First-principles data

compound; symmetry; case; theory; remark; result
Si7Ge; P-43m; -2.4% biaxial strain in the (001) plane; GGA-PBEsol; -; V/N 19.8 Å3/atom
SnGe4SSe4; C2/m; -; rev-vdW-DF2; -; compression modulus 55 GPa
nickel germanide; Pm-3m; -; PET-OMat-S (machine-learned potential); without LO-TO splitting; top zone-centre optical mode 135 cm⁻¹
Sr₂SnTiO₆; Pmm2; -; r²SCAN; doubtful: it includes the strain energy of another functional's geometry; formation energy from the elements -2.99 eV per atom
ScCu₂InO₄; P312; -; SevenNet-0 (machine-learned potential); -; "VRH shear modulus G 31.96 GPa; E_VRH 88.56 GPa; C11 170.4 GPa; C12 80.89 GPa; C13 97.24 GPa; C33 325.4 GPa"
HfWN; Cm; -; WC; -; DOS within ~0.2 eV of EF 0.320 states/eV per atom
Ga₃AlB₂N₆; Cm; -; r²SCAN; doubtful: it includes the strain energy of another functional's geometry; formation energy from the elements -0.37 eV per atom
ordered WSe₀.₂₅S₁.₇₅; R3m; +0.5% biaxial strain in the (0001) plane; PBE+D3(BJ); -; "energy relative to the unstrained structure 0.795 meV per atom; direction-averaged in-plane stress σip (positive for tension) 1.426 GPa"